Computed values

formula, symmetry, functional, volume [Å³/atom]
PtPdTaTi, P4mm, r2SCAN, 16.1
Rh2TiSc, P4/mmm, r2SCAN, 15.7
Nb3Ti2B6, Cmmm, r2SCAN, 10.5
CuIr2Y3, Pnma, r2SCAN, 21.5